compound & case & method & bond length from Cu to the ligand's alcohol OH [Å] & shortest bond length from Cu to water [Å] & longest bond length from Cu to water [Å] \\
\hline
[Cu(C$_2$H$_6$O$_2$)(H$_2$O)$_5$]²⁺ dissolved in water & octahedral, doublet, ligand bound by 1 alcohol OH, protonated at alcohol O and coordinated alcohol O; ligand, in any protonation state: ethylene glycol & B3LYP-D4/C-PCM with no outer waters & 2.354 & 2.019 & 2.296 \\